DFT results

We ran HSE06 on an O vacancy with added Cl near the interface of orthorhombic Hf0.5Zr0.5O2(100) on amorphous Al2O3 (0.0 Å into the amorphous Al2O3 from interface 1) (remark: one site in one model) and found that its total spin magnetic moment (q = -3) is 0.00 Bohr magnetons, its shortest interatomic distance from the Cl atom to a bonded neighbour, Al, charge state -3 is 2.319 angstrom and its IAO-based partial atomic charge on Cl at total charge -3 is 0.02 e.

When an N vacancy with added 2 H near the interface of Al2O3 on GaN(0001) (0.9 Å into the GaN from interface 2, the N face, (000-1), of GaN against Al2O3) is calculated with HSE06 (remark: one site in one model), the total spin magnetic moment (q = +2) is 1 Bohr magnetons and the Hirshfeld spin moment of the Ga atom carrying the most spin, charge state +2 is 0.25 Bohr magnetons.